First-principles data

compound & case & method & remark & result \\
\hline
threefold-coordinated Ge with a dangling bond, bonded to two Ge and one Si, near the interface of SiO2 on strain-relaxed Si0.25Ge0.75(001) & 0.5 Å into the Si0.25Ge0.75 from interface 2, total charge 0, reaction: Ge• + H2 → Ge-H + H & r2SCAN+rVV10 & one path at one site in one model; the released atom ends up bonded, not free; the reactants have a lower arrangement; the same calculation in HSE06 missed its lab check & E_a,fwd 0.25 eV; reaction energy -0.67 eV \\
Ge dangling bond with two Ge and one O back bonds near the Ge(001)/SiO2 interface & 0.6 Å into the Ge from interface 1, total charge +1, reaction: Ge-H + H in a bond of the channel → bare Ge + H2 & r2SCAN & one path at one site in one model; an end point may not be fully relaxed; not checked against measurements & E_a,fwd 0.68 eV \\
N vacancy near the h-BN/monolayer MoS2 interface & 1.8 Å into the h-BN from interface 1, total charge +1, reaction: the N vacancy + H2 → 2 H on its cations & r2SCAN+rVV10 & one path at one site in one model; may include a change elsewhere in the stack; not checked against measurements & E_a,fwd 0.14 eV; energy of the transition state relative to the final state 2.01 eV; reaction energy -1.88 eV \\
normal Si-Si bond near the interface between Si(001) and SiO2 & 0.2 Å into the amorphous SiO2 from interface 2, total charge 0, reaction: Si-Si + H2 → Si-H + H-Si & HISS & one path at one site in one model; a route with other bond changes is lower; not checked against measurements & E_a,fwd 2.69 eV; energy of the transition state relative to the final state 2.39 eV \\
regular Si-N bond near the interface of Si3N4 on Si(001) & 0.5 Å into the Si from interface 1, total charge 0, reaction: Si-N + H2 → Si-H + H-N & RPBE & one path at one site in one model; not checked against measurements & E_a,fwd 1.41 eV; energy of the transition state relative to the final state 1.34 eV; reaction energy 0.07 eV \\
intact In–O bond near the amorphous Al2O3/amorphous In3GaZn2O8 interface & 3.3 Å into the amorphous In3GaZn2O8 from interface 2, total charge 0, reaction: among the atoms of In-O + HF, a step that breaks Zn-O and O-H and forms Zn-O, Zn-O and O-H & HISS & one path at one site in one model; a more direct path may be much lower; not checked against measurements & E_a,fwd 1.11 eV; energy of the transition state relative to the final state 1.48 eV \\
intact Zn–O bond near the amorphous HfO2/amorphous InGaZn4O7 interface & 1.9 Å into the amorphous InGaZn4O7 from interface 2, total charge 0, reaction: Zn-O + H2O → Zn-OH + H-O & HSE06 & one path at one site in one model; not checked against measurements & E_a,fwd 0.82 eV; energy of the transition state relative to the final state 0.36 eV; reaction energy 0.46 eV \\
threefold-coordinated As with a dangling bond (bonded to one Al, one Ga and one In) near the interface of Al2O3 on As-terminated (001) In0.5Ga0.5As & 1.0 Å into the In0.5Ga0.5As from interface 2, the lower As-terminated (001) face of In0.5Ga0.5As against Al2O3, total charge 0, reaction: As• + H2 → As-H + H & LC-ωPBE & one path at one site in one model; the dangling bond's spin starts on another atom; the released atom ends up bonded, not free; not checked against measurements & E_a,fwd 1.09 eV; energy of the transition state relative to the final state 0.56 eV; reaction energy 0.53 eV \\
N dangling bond bonded to two Ga and one Al, close to the interface of Si3N4 on polar Al0.25Ga0.75N faces & 1.0 Å into the Al0.25Ga0.75N from interface 2, the N face, (000-1), of Al0.25Ga0.75N against Si3N4, total charge 0, reaction: N• + H2 → N-H + H & HISS & one path at one site in one model; the dangling bond's spin starts on another atom; the bonds that change differ from those named; the released atom ends up bonded, not free; an end point may not be fully relaxed; more than one step, with one saddle converged; the path dips below its start; not checked against measurements & E_a,fwd 0.22 eV \\
missing O atom near the interface of amorphous HfO2 with amorphous In3GaZn2O8 & 5.1 Å into the amorphous HfO2 from interface 1, total charge +1, reaction: H in the O vacancy → the vacancy + H on a nearby anion & HSE06 & one path at one site in one model; may include a change elsewhere in the stack; not checked against measurements & E_a,fwd 2.64 eV \\
arsenic dangling bond backed by two gallium atoms in the vicinity of the interface of Al2O3 with arsenic-terminated GaAs(001) & 0.7 Å into the GaAs from interface 1, the upper As-terminated (001) face of GaAs against Al2O3, total charge +1, reaction: As-H + H on an anion → bare As + H2 & HISS & one path at one site in one model; the bonds that change differ from those named; not checked against measurements & E_a,fwd 0.33 eV; energy of the transition state relative to the final state 2.25 eV; reaction energy -1.92 eV \\
O-vacancy defect near the interface of an amorphous SiO2 film on amorphous InGaZnO4 (model #2) & 2.1 Å into the amorphous InGaZnO4 from interface 2, total charge +1, reaction: H in the O vacancy → the vacancy + H on a nearby anion & HSE06 & one path at one site in one model; an end point may not be fully relaxed; may include a change elsewhere in the stack; the path dips below its start; the reactants have a lower arrangement; not checked against measurements & E_a,fwd 0.95 eV \\
SiO2 on strained Si0.5Ge0.5(001), lattice-matched in-plane to Si & Si dangling bond (backed by two Si and one Ge, a centre of the Pb family) near the interface, 0.9 Å into the Si0.5Ge0.5 from interface 1, total charge 0, reaction: Si• + H2 → Si-H + H & r2SCAN & one path at one site in one model; the released atom ends up bonded, not free; the reactants have a lower arrangement; the same calculation in HSE06 missed its lab check & E_a,fwd 1.08 eV \\
a Ge dangling bond (backed by two O and one Ge) near the interface of GeO2 on Ge(001) (model 2) & 1.1 Å into the amorphous GeO2 from interface 1, total charge 0, reaction: Ge• + H2O → Ge-OH + H & RPBE & one path at one site in one model; the released atom ends up bonded, not free; an end point may not be fully relaxed; more than one step, with one saddle converged; the path dips below its start; not checked against measurements & E_a,fwd 1.65 eV \\
missing O atom near the interface of amorphous Al2O3 with amorphous InGaZnO4 & 1.6 Å into the amorphous InGaZnO4 from interface 2, total charge 0, reaction: the O vacancy + H2 → 2 H on its cations & HISS & one path at one site in one model; not checked against measurements & E_a,fwd 1.43 eV; energy of the transition state relative to the final state 1.09 eV; reaction energy 0.34 eV \\
missing O atom near the interface of amorphous HfO2 with amorphous Al2O3 & 0.1 Å into the amorphous Al2O3 from interface 1, total charge +2, reaction: H in the O vacancy + H on a nearby anion → the vacancy + H2 & HISS & one path at one site in one model; not checked against measurements & E_a,fwd 0.52 eV; energy of the transition state relative to the final state 1.43 eV; reaction energy -0.91 eV \\
missing O atom near the interface of amorphous ZrO2 with amorphous SiO2 & 0.3 Å into the amorphous ZrO2 from interface 1, total charge 0, reaction: the O vacancy + H2 → 2 H on its cations & HSE06 & one path at one site in one model; the H2 is bound to the site; the reactants have a lower arrangement; not checked against measurements & E_a,fwd 0.15 eV; reaction energy -1.15 eV \\
host O atom near the interface of a-Al2O3 on a-InGa3Zn2O8 & 3.1 Å into the amorphous Al2O3 from interface 2, total charge +1, reaction: O-H → H on another O, sought towards the channel's middle & r2SCAN & one path at one site in one model; not checked against measurements & E_a,fwd 0.21 eV; energy of the transition state relative to the final state 0.29 eV; reaction energy -0.07 eV \\
Si DB (back bonds: 2 Ge, 1 O) near the HfO2/SiO2/Si0.75Ge0.25(001) interface (Si0.75Ge0.25 pseudomorphic to Si) & 0.4 Å into the Si0.75Ge0.25 from interface 4, the lower (001) face of Si0.75Ge0.25 against SiO2, total charge 0, reaction: among the atoms of Si-Cl + H2O, a step that breaks Si-Cl and forms Si-O, Hf-Cl and Cl-H & HSE06 & one path at one site in one model; a more direct path may be much lower; the reactants have a lower arrangement; not checked against measurements & E_a,fwd 0.36 eV \\
intact Ga–O bond near the amorphous Al2O3/amorphous InGaZn4O7 interface & 0.3 Å into the amorphous InGaZn4O7 from interface 1, total charge 0, reaction: Ga-O + H2 → Ga-H + H-O & HSE06 & one path at one site in one model; an end point may not be fully relaxed; not checked against measurements & E_a,fwd 0.96 eV \\
carbon dangling bond back-bonded to three silicon atoms near the interface of SiO2 on the polar basal faces of 4H-SiC (model #3) & 0.8 Å into the 4H-SiC from interface 2, the C face, (000-1), of 4H-SiC against SiO2, total charge 0, reaction: C• + H2 → C-H + H & r2SCAN+rVV10 & one path at one site in one model; the same calculation in HSE06 missed its lab check & E_a,fwd 0.06 eV; energy of the transition state relative to the final state 0.18 eV; reaction energy -0.12 eV \\
Si3≡Si• dangling bond near the Si2N2O/Si(001) interface & 1.0 Å into the Si from interface 2, total charge 0, reaction: Si-H + H2O → Si-OH + H2 & r2SCAN+rVV10 & one path at one site in one model; the bonds that change differ from those named; not checked against measurements & E_a,fwd 1.27 eV; energy of the transition state relative to the final state 1.21 eV; reaction energy 0.06 eV \\
host O atom near the interface of a-HfO2 on a-In2O3 & 3.2 Å into the amorphous HfO2 from interface 1, total charge +1, reaction: O-H → H on another O, sought towards the channel's middle & HSE06 & one path at one site in one model; not checked against measurements & E_a,fwd 0.47 eV; energy of the transition state relative to the final state 0.87 eV; reaction energy -0.41 eV \\
O vacancy near the a-Al2O3/ZnO(11-20) interface & 2.1 Å into the amorphous Al2O3 from interface 1, total charge +1, reaction: H in the O vacancy → the vacancy + H on a nearby anion & HISS & one path at one site in one model; an end point may not be fully relaxed; not checked against measurements & E_a,fwd 2.98 eV \\